First-principles data

At the r²SCAN+rVV10 level, a T-phase (P42/nmc) Hf0.5Zr0.5O2 (101) film with 5 layers of metal ions and vacuum on both sides (indexed on a 3.6 × 3.6 × 5.2 Å cell, Hf and Zr in alternate planes, at +1.5% biaxial strain, bare) (remark: the same calculation in HSE06 missed its lab check; it may have no barrier to the lower form; only metastable; the k-mesh can miss a band edge) shows an IP (bulk VBM, P⁺ surface) of 7.51 eV and an IP (bulk VBM, P⁻ surface) of 7.58 eV.
At the DD-PBE0 on HSE06 geometries level, a Zr-site vacancy in monoclinic ZrO2 (P21/c) (charge -3, spin 1/2, about C1 symmetry, nucleus: Zr with 7 O at 2.04 to 2.29 Å, 2.06 Å from the atom with the most spin) (remark: this charge is never the stable one; the isotropic part lacks core polarization) shows a Zr-91 spin-dipolar hyperfine constant A_dip (A∥ = A_iso + 2A_dip) of -1.62 MHz.
According to LAK on r²SCAN geometries, an O atom (bonded to 1 In, 1 Ga and 1 Zn; 2.63 Å from the defect) at an O vacancy (charge 0; the missing O was bonded to 1 In and 2 Ga; nearest metals Ga at 1.6 Å, In at 1.7 Å, Ga at 2.4 Å, Zn at 2.6 Å and In at 3.4 Å) in amorphous mixed oxide of indium, gallium and zinc in the atomic proportions 3:1:1 (remark: such values missed their lab check; a learned potential made the glass; the sign means little, as η is near 1) has a ¹⁷O quadrupole coupling C_Q (eQV_zz/h) of -3.37 MHz.
According to HSE06 on r²SCAN+rVV10 geometries, polar orthorhombic (Pca21) Hf0.5Zr0.5O2 with Al on 6.25% of the cation sites and compensating vacancies on 1.56% of the O sites ((111) film at 0% biaxial strain, one quasi-random Hf15Zr15Al2O63 cell) (remark: not checked against measurements) has a computed band-gap energy (counting any defect levels) of 5.18 eV.
According to HSE06 ΔSCF on r²SCAN+rVV10 geometries, a surface In atom (bonded to 3 P, and to Cl of the adsorbate; 0.3 Å below the adsorbate-free surface's top heavy atom) beside the adsorbed product of the step MoO2Cl2 → MoO2Cl* + Cl* on bare InP(110) (coverage 0.68 per nm²) (remark: its lab check passed, but had no case like this; the product may have lower forms) has a XPS chemical shift of In 3d5/2 from the substrate component of 0.19 eV.
According to transition-state theory on optB88-vdW//r²SCAN+rVV10, the reaction [C6H4N3]* + HfCp(NMe2)3 → NMe2* + [C6H4N3]Hf(C5H5)(NMe2)2 (HfCp(NMe2)3 = (cyclopentadienyl)tris(dimethylamido)hafnium) at a full inhibitor layer of benzotriazole (bound by benzotriazole + NH2* → C6H4N3* + NH3; 3.4 per nm²), less one molecule per cell, on amorphous Si3N4 with 4.3 NH2 and 4.3 NH per 100 Å² of surface (1.16 nm² cell, gas at 10 Pa) (remark: not checked against measurements; its edge-sharing tetrahedra may be unusually reactive; one patch of a glass that a learned potential made; the slab has a lower form; with estimated vibrations) has a log10 of the rate constant from the adsorbed state in s⁻¹ at 250 °C of -14.1.
At the harmonic transition-state theory on RPBE//rev-vdW-DF2 level, the reaction RhF* → Rh* + F* on Rh(111) shows a log10 of the forward rate coefficient in s⁻¹ at 200 °C of 3.8, a log10 of the forward rate coefficient in s⁻¹ at 300 °C of 5.3, a log10 of the forward rate coefficient in s⁻¹ at 400 °C of 6.4 and a log10(k_rev/s⁻¹) at 300 °C, per site at unit coverages of 12.6.
At the ωB97M-V//r²SCAN+rVV10 level, the reaction AsH3(g) + H* → AsH2* + H2(g) (exchange with a surface group; the two bonds swap partners) at a surface Si atom on H-covered Si(110) (1.25 nm² cell) (remark: not checked against measurements) shows a reactant adsorption energy (negative if bound) of -0.18 eV, an energy of reaction between isolated reactants and isolated products of -0.32 eV, a reaction energy ΔE, separated reactants → adsorbed products (before desorption) of -0.38 eV and a desorption energy of the gaseous product of 0.06 eV.
According to rev-vdW-DF2, the SiClI2/TiSi2(021) adsorption system (C49 phase, Si outermost layer, axes ordered a < c < b) (remark: the surface itself rearranges; an adsorbate has partly split) has a net atoms-in-molecules (AIM) charge of the adsorbate of -0.76 e, a ΔΦ (after minus before adsorption) at one adsorbate per 1.36 nm² of -0.29 eV and a wavenumber of the stiffest harmonic adsorbate mode of 489 cm-1.
According to PBEsol ΔSCF on r²SCAN+rVV10 geometries, a C atom (bonded to 3 H and Si; one of 3 alike) of intact adsorbed SiMe3(OH) on clean Ru(0001) surface (coverage 0.99 per nm²) (remark: its lab check passed, but had no case like this) has a C 1s binding energy (referenced to the Fermi level, calibrated to one measured line) of 283.92 eV.
According to RPBE on rescaled PBEsol geometries, the [011]-oriented step edge on the (100) face of Ir (Fm-3m) (unreconstructed, one layer high, from the vicinal (5 -1 1) surface with terraces 6.8 Å wide) (remark: such dipoles came out smaller than the few measured ones) has a step-edge dipole p_step per unit cell along the step (positive if the work function drops) of 0.114 D.
At the r²SCAN+rVV10 level, the reaction Si-N + H2O → Si-OH + H-N of one molecule with one Si-N bond in Hf2Si2O5N2 in the amorphous state (at one 1.69 Å bond picked as typical, with the attacked Si bonded to 3 O and 1 N, and the leaving N to 2 Si and 1 Hf at angles of 121° and 139° to the bond, with the molecule beside it, before it reacts) (remark: a learned potential made the glass; other bonds change too) shows a Bader charge on the attacked Si atom of 3.20 e, a Bader charge on the leaving N atom of -2.10 e, a Bader effective charge of the O atom originating from the molecule of -1.29 e and a Bader charge of the transferred hydrogen of 0.63 e.